Simulation summary

crystal & symmetry & case & method & remark & result & expt. \\
\hline
MoSeTe & #164 & - & r2SCAN+rVV10 & without LO-TO splitting & ω_max(Γ) 286 cm^-1 & - \\
CrRh3 & P63/mmc & - & DFT-r2SCAN & - & mass density 11.03 g/cm^3; mean NN distance 2.647 angstrom; lattice parameter a 5.407 angstrom; lattice parameter c 4.289 angstrom; Cr-site bond length averaged over the 12 nearest neighbours 2.675 angstrom & - \\
rock-salt NaBr & Fm-3m & - & PET-OMAD-S (machine-learned potential) & - & ΔEf -1.7 eV atom⁻¹ & formation enthalpy -361 kJ/mol (cubic, 298 K) \\
LuTeCl & #129 & keeping the CeTeCl lattice & SevenNet-l3i5 (machine-learned potential) & without LO-TO splitting & ω_max(Γ) 208 cm^-1 & - \\
Sr2Y2AgAuSe2Te4 & #38 & - & DFT-HSE06 & - & calculated E_gap 1.6 eV & - \\
yttrium oxytelluride & #139 & +1.6% strain applied along the [100] axis & DFT-r2SCAN & - & volume 19 A^3/atom & - \\
Cs2KRbSe2 & P-4m2 & - & HSE03+SOC & doubtful & hole effective mass mh* harmonically averaged over directions 2.752 mₑ & - \\
Hf2ZrTiN2 & #38 & - & DFT-PBEsol & - & mean density of states in a window of roughly ±0.4 eV centred on EF 0.474 states/eV per atom & - \\
Ca3MgAg2 & #123 & - & r2SCAN+SOC & - & ΔEf -0.2 eV atom⁻¹ & - \\
NiTaP2 & P63/mmc & - & PBEsol+DMFT & - & largest lasting magnetic moment of any d shell in the paramagnetic regime 0.020 μB; maximum short-time (τ = 0) d-shell moment 1.020 μB; effective mass enhancement 1.082 & - \\
Ti2Al & P63/mmc & - & LAK & - & ΔEf -0.3 eV atom⁻¹ & - \\
Hf2CN4 & #164 & - & DFT-PBEsol & - & volume 12 A^3/atom & - \\
hexagonal boron nitride & - & (0001) plane strained biaxially by +1.2% & HSE06+BSE & - & binding energy of the first direct exciton 0.792 eV; energy of the lowest optically active exciton 5.132 eV; refractive index at 589 nm including excitonic effects 2.189 & unstrained BN (3-coordinated, P63/mmc): refractive index 1.952 (at 589 nm, mean over crystal directions); unstrained BN (hexagonal, P63/mmc): exciton binding energy 130 meV \\
K2CaH3F & #71 & (001) plane strained biaxially by +1% & DFT-r2SCAN & - & lowest ω_opt(Γ) (< 0 if imaginary) 67.13 cm^-1 & - \\
CaPd2AsP3 & #44 & - & HSE12 & - & volume 20 A^3/atom & - \\
BaSrCuAs2 & #36 & - & DFT (LDA) & - & mean density of states in a window of roughly ±0.2 eV centred on EF 0.601 states/eV per atom & - \\